First-principles data

alpha-moly disilicide, neutral V<sub>Mo</sub>, 27-atom host supercell by DFT (LDA) => D(E) averaged from about 0.4 eV below to about 0.4 eV above E<sub>F</sub> 0.141 states/eV per atom
Co<sub>3</sub>Fe [Pm-3m, #221] by DFT (LDA) => D(E) averaged from about 0.4 eV below to about 0.4 eV above E<sub>F</sub> 1.359 states/eV per atom, spin polarization near E<sub>F</sub> -31.93 %, largest local spin magnetic moment μ<sub>spin</sub> 2.486 μB
ordered Hf<sub>0.25</sub>Zr<sub>0.25</sub>Ti<sub>0.5</sub>N [I-4m2, #119], neutral V<sub>Ti</sub> (site 1 of 2), 32-atom host supercell by DFT-PBE => D(E) averaged from about 0.4 eV below to about 0.4 eV above E<sub>F</sub> 0.363 states/eV per atom
CuAlSe2 [Amm2] by rev-vdW-DF2 => D(E) averaged from about 0.4 eV below to about 0.4 eV above E<sub>F</sub> 0.204 states/eV per atom
Fe3Co2Ni [P4/mmm] by DFT-PBEsol => D(E) averaged from about 0.4 eV below to about 0.4 eV above E<sub>F</sub> 1.052 states/eV per atom, spin polarization near E<sub>F</sub> -69.94 %, largest local spin magnetic moment μ<sub>spin</sub> 2.705 μB
Y<sub>2</sub>BiO<sub>2</sub> [I4/mmm, #139] by r²SCAN+D3(BJ)-ATM => D(E) averaged from about 0.4 eV below to about 0.4 eV above E<sub>F</sub> 0.119 states/eV per atom
Ta2VC3 [P-3m1], neutral Ta vacancy, 24-atom cell by DFT (r2SCAN) => D(E) averaged from about 0.4 eV below to about 0.4 eV above E<sub>F</sub> 0.319 states/eV per atom
Ti<sub>3</sub>CrN<sub>4</sub> [Pm-3m, #221], Bi<sub>Cr</sub>, substituted fraction x = 1/4 by LAK => D(E) averaged from about 0.4 eV below to about 0.4 eV above E<sub>F</sub> 0.365 states/eV per atom, spin polarization near E<sub>F</sub> -7.37 %, total spin magnetic moment of the cell 7.666 μB, largest local spin magnetic moment μ<sub>spin</sub> 2.751 μB